Calculated properties

monoclinic SnSTe [P2/m]; r2SCAN+rVV10; d_min(Sn–any atom) 2.614 angstrom
monoclinic ordered Sn0.5Ge0.5 [P2_1]; r2SCAN; d_min(Sn–any atom) 2.659 angstrom
monoclinic SnSi2 [Pm]; PBEsol; d_min(Sn–any atom) 2.534 angstrom